DFT (r2SCAN) gives intermetallic BaNi3 (R-3m, #166) ((0001) plane strained biaxially by -3%) a calculated E_gap of 0.00 eV.

hybrid DFT (HSE06) gives OSbSe (I4/mmm, #139) (in the BiSeO lattice) a calculated E_gap of 0.49 eV.

vdW-DF3-opt1 gives intermetallic ZnAl5 (Cmmm, #65) a calculated E_gap of 0.00 eV.

hybrid DFT (HSE06) gives the magnesium lead zinc telluride MgPb2Zn3Te6 (Pmm2, #25) a calculated E_gap of 1.25 eV.

CAM-B3LYP predicts that C20H14MnO10 (P-1) has a calculated E_gap of 5.63 eV.

HSEsol predicts that Sr2PbB3P3O15 (C2) (+3% uniaxial strain along [100], other dimensions held) has a calculated E_gap of 6.39 eV.

Experimentally, TaGe2 (phase not stated) has a band gap of 0 eV (metallic, no gap). hybrid DFT (HSE06) gives TaGe2 (I4/mmm) a calculated E_gap of 0.00 eV.

DFT-PBEsol gives intermetallic Pt4In3Al (I4/mmm, #139) a calculated E_gap of 0.00 eV.

DD-r2SCANH predicts that Li4UO5 (I4/m) (+0.75% biaxial strain in the (001) plane) has a calculated E_gap of 5.01 eV.

HSE12s predicts that Ge2Zn2SeTe3 (P3m1) has a calculated E_gap of 0.48 eV.

DFT-PBEsol gives CdHg7S6Se2 (P3m1, #156) a calculated E_gap of 0.00 eV.

DD-RSH-CAM gives Cl4Sb4Se3Te (P3m1, #156) ((0001)-plane biaxial strain: -2.4%, cell clamped out of plane) (remark: doubtful: the k-points may have missed a band edge, or a crossing of bands) a calculated E_gap of 1.77 eV.